Calculated properties

With LAK on r²SCAN geometries, we obtain for a Zn atom (bonded to 4 O; 2.92 Å from the defect) at an O vacancy (charge 0; the missing O was bonded to 1 In, 1 Ga and 2 Zn; nearest metals Ga at 1.7 Å, In at 1.8 Å, Zn at 1.9 Å, Zn at 2.8 Å and Zn at 2.9 Å) in amorphous multicomponent oxide with In, Ga and Zn cations in a mole ratio of 5:1:6 (remark: such values missed their lab check; a learned potential made the glass) a ⁶⁷Zn quadrupolar coupling constant C_Q of 22.9 MHz.